Computed values

EuBN in Cmcm
functional: r²SCAN
theoretical E_gap: 0.00 eV

BaSn3S4 in Cm, No. 8
functional: DD-r2SCANH with spin-orbit coupling
theoretical E_gap: 1.83 eV

In2MoO6 in P42/mnm, No. 136
functional: r2SCAN+rVV10
theoretical E_gap: 1.33 eV

Be8Ge7SiAs4P12 in P1
functional: r2SCANh
theoretical E_gap: 1.53 eV